First-principles data

## CaLa2SiO6 (space group R-3)
MACE-MPA-0 (machine-learned potential) results
lowest optical phonon at the zone centre (negative if imaginary): 89.85 cm⁻¹

## Sr2FeO2Cl2 (space group I4/mmm)
r2SCAN meta-GGA results
lowest optical phonon at the zone centre (negative if imaginary): 88.93 cm⁻¹